Computed values

1. tetragonal NbTaC2 (space group P4/mmm, No. 123), (110) slab, t_film = 6.6 Å: LDA (remark: doubtful) DOS within ~0.2 eV of EF 0.420 states/eV per atom
2. tetragonal SnCuO2 (space group P4mm, No. 99): PBE+D3(BJ) DOS within ~0.2 eV of EF 0.411 states/eV per atom, mean carrier speed at the Fermi energy 3.535 10⁵ m/s
3. NbWCN (space group P3m1), (11-20) surface, 4.4 Å film: r2SCAN DOS within ~0.2 eV of EF 0.738 states/eV per atom
4. TaNb5N6 (space group P-62m), (10-10) surface, 13.3 Å film: r2SCAN DOS within ~0.2 eV of EF 0.375 states/eV per atom
5. monoclinic TaBiS4 (space group Cm, No. 8), ultrathin sheet, 3-layer stack: PBE (remark: doubtful: the cells may differ in a second way, such as a distortion that only some of them made, so their differences needn't come from the stated change) DOS within ~0.2 eV of EF 0.305 states/eV per atom
6. hcp Y, (11-20) slab, t_film = 3.6 Å: LDA DOS within ~0.2 eV of EF 3.329 states/eV per atom
7. B2 ZnGd, (110) slab, t_film = 5.0 Å: PBEsol (remark: doubtful) DOS within ~0.2 eV of EF 1.435 states/eV per atom, spin polarisation in the vicinity of the Fermi level -14.84 %
8. hexagonal MoNiP2 (space group P63/mmc, No. 194), (11-20) slab, t_film = 6.6 Å: PBEsol DOS within ~0.2 eV of EF 0.547 states/eV per atom
9. VSb2 (space group I4/mcm), (101) surface, 6.3 Å film: PBEsol DOS within ~0.2 eV of EF 0.762 states/eV per atom, spin polarisation in the vicinity of the Fermi level 14.50 %, max. atomic spin moment ms 1.244 μB
10. orthorhombic TiZrSi4 (space group Amm2, No. 38), (010) slab, t_film = 5.4 Å: r2SCAN DOS within ~0.2 eV of EF 0.732 states/eV per atom
11. Ba3LaAs2 (space group Immm): PBEsol DOS within ~0.2 eV of EF 0.839 states/eV per atom
12. PtCu (space group C2/m), (100) surface, 10.6 Å film: PBEsol DOS within ~0.2 eV of EF 0.864 states/eV per atom
13. tetragonal Ni2LaGe2 (space group I4/mmm, No. 139), (100) slab, t_film = 8.3 Å: PBE (remark: doubtful) DOS within ~0.2 eV of EF 0.677 states/eV per atom
14. SrBa4, (100) surface slab, around 11 Å thick, {210} surface in the parent cubic setting, substitutional Cs on the outermost Ba sites: PBEsol DOS within ~0.2 eV of EF 1.430 states/eV per atom
15. orthorhombic MoW2Si6 (space group Fmmm, No. 69), (010) slab, t_film = 11.8 Å: PBE DOS within ~0.2 eV of EF 0.468 states/eV per atom
16. W2Mo (space group I4/mmm), (001) surface, 9.5 Å film: PBEsol DOS within ~0.2 eV of EF 0.979 states/eV per atom
17. CrB-type CaSi (space group Cmcm), (001) surface, 7.7 Å film: RPBE DOS within ~0.2 eV of EF 0.487 states/eV per atom
18. CsCl-type AgSc: PW91 DOS within ~0.2 eV of EF 0.831 states/eV per atom, mean carrier speed at the Fermi energy 4.399 10⁵ m/s
19. HfCuGe (space group I4/mmm): PBEsol DOS within ~0.2 eV of EF 0.275 states/eV per atom
20. Te (space group Pm-3m), (111) surface, 10.9 Å film: LDA (remark: doubtful) DOS within ~0.2 eV of EF 0.204 states/eV per atom
21. alpha-Ti (space group P63/mmc, No. 194), (11-20) slab, t_film = 8.8 Å: PBEsol (remark: doubtful) DOS within ~0.2 eV of EF 1.093 states/eV per atom
22. ZrTiC2 (space group Pmmn): PBE DOS within ~0.2 eV of EF 0.152 states/eV per atom
23. Hf2Zr2C3N (space group R-3m): PBEsol DOS within ~0.2 eV of EF 0.151 states/eV per atom
24. rhombohedral CoPtO2 (space group R-3m, No. 166): PBEsol (remark: doubtful) DOS within ~0.2 eV of EF 0.193 states/eV per atom
25. MgLiSn (space group F-43m): AM05 DOS within ~0.2 eV of EF 0.429 states/eV per atom, mean carrier speed at the Fermi energy 8.433 10⁵ m/s
26. CoGa, (110) surface slab, ≈12 Å thick, Ga → Al substitution at the outermost Ga sites: LDA DOS within ~0.2 eV of EF 0.609 states/eV per atom
27. TiTaGe2 (space group Amm2), (010) surface, 8.9 Å film: LDA DOS within ~0.2 eV of EF 0.788 states/eV per atom
28. 3R-CaSi2, (10-11) slab, t_film = 12.9 Å: PBEsol DOS within ~0.2 eV of EF 0.418 states/eV per atom
29. orthorhombic TiGeSi (space group Fdd2, No. 43), (010) slab, t_film = 8.6 Å: r2SCAN DOS within ~0.2 eV of EF 0.646 states/eV per atom
30. rock-salt ZrN (space group Fm-3m), (001) surface, 9.2 Å film: LDA DOS within ~0.2 eV of EF 0.422 states/eV per atom
31. rhombohedral GaInTe2 (space group R-3m, No. 166), (11-20) slab, t_film = 6.3 Å: LDA DOS within ~0.2 eV of EF 0.282 states/eV per atom
32. monoclinic ReNbSi4 (space group C2/m, No. 12), (100) slab, t_film = 7.9 Å: PBEsol DOS within ~0.2 eV of EF 0.574 states/eV per atom